Simulation summary

When Cu₂B₂S₃Se [Pc, #7] is calculated with AM05+U, the volume is 14.5 Å³ per atom.
When Rb2K2Zn2SnSi [Amm2] is calculated with DFT (PBEsol), the calculated smallest direct gap is 0.551 eV.